formula, case, theory, remark, isotropic Hf-177 hyperfine coupling of the atom with the most spin (charge state +3) [MHz]
an O vacancy with added 2 H near the interface of orthorhombic HfO2(100) on amorphous SiO2, 0.7 Å into the orthorhombic HfO2 from interface 1, HSE, one site in one model; the passivant doesn't stay bonded at the defect; its depth differs with its charge; this method missed its lab check, 280.5